Calculated properties

Experiment gives unstrained V2O3 (R-3c) an ordered moment of 1.2 μB (for V). According to PBEsol, corundum V2O3 (R-3c) (+1% biaxial strain in the (11-20) plane) has a density of states within about 0.2 eV of the Fermi energy of 0.305 states/eV per atom, a spin polarization near the Fermi level of 14.86 %, a maximum local spin moment of 0.869 Bohr magnetons, an energy difference ΔE with respect to the unstrained lattice of 2.450 meV atom⁻¹ and an average in-plane normal stress (+ tensile, − compressive) of 4.151 GPa.
At the MACE-MPA-0 (machine-learned potential) level, the barium titanium niobium oxide Ba$_{2}$TiNbO$_{6}$ (Fm-3m) shows a polycrystalline longitudinal sound velocity of 6.656 km/s, a v$_{t}$ (polycrystal) of 3.767 km/s and a θ$_{D}$ from elastic constants of 520.0 K.
At the MS-PBEl level, the zirconium titanium nitride Zr$_{3}$TiN$_{2}$ (Amm2) shows a density of states within about 0.2 eV of the Fermi energy of 0.488 states/eV per atom.
According to HSE06, Ga$_{5}$P$_{2}$As$_{3}$ (Cm) (at 6 gigapascals) has a lowest zone-centre optic mode frequency (negative when imaginary) of 72.29 cm^-1.
According to PBEsol, AgIn2Sn (Cm) has a ΔH$_{f}$ of 0.03 eV/atom.
At the PBEsol level, Hg$_{5}$SeTe$_{4}$ (R3m) shows a volume per atom of 33.3 Å^3/atom.
At the r2SCAN+D3(BJ)-ATM level, vanadium digermanide (I4/mmm) ([001]–[110] shear strain: +3.6%) shows a density of states within about 0.2 eV of the Fermi energy of 0.404 states/eV per atom, a mean Fermi velocity ⟨v$_{F}$⟩ of 5.167 10⁵ m/s, an energy difference ΔE with respect to the unstrained lattice of 9.239 meV atom⁻¹ and a shear stress of 5.717 GPa.
According to r2SCAN, Ba2CrVSO5 (I4mm) (remark: not the ground state) has a ρ of 5.826 g/cm3, an avg. NN distance r$_{NN}$ of 2.128 Å, a unit-cell edge length a of 5.660 Å, a lattice constant c of 8.712 Å and a V-site bond length averaged over the 5 nearest neighbours of 1.891 Å.